Computed values

Cs2ZnSeSO6 (R-3m), ordered, space group R-3m, 100% unlike pairs
functional: PBE+D3(BJ)
E_f: -1.39 eV atom⁻¹

Sc2AlN3 (P-3m1), P3m1 order with 17% unlike pairs
functional: r2SCAN meta-GGA
E_f: -1.87 eV atom⁻¹

SnGe2Te3 (I4/mmm)
functional: DFT-LDA
E_f: -0.10 eV atom⁻¹

MoSeTe (P63mc)
functional: MACE-MPA-0+D3(BJ) (machine-learned potential)
E_f: -0.47 eV atom⁻¹

ordered In0.25Ga0.375Al0.375N (Pm)
functional: DFT-LDA
remark: doubtful: it includes the strain energy of another functional's geometry
E_f: -0.94 eV atom⁻¹

PdPtSbPb (P3m1)
functional: DFT (PBEsol)
remark: doubtful: it includes the strain energy of another functional's geometry
E_f: -0.34 eV atom⁻¹

ReNiAs (F-43m)
functional: DFT (PBEsol)
E_f: 0.67 eV atom⁻¹

ZnMn2Se4 (Fd-3m)
functional: DFT (PBE)
E_f: -0.50 eV atom⁻¹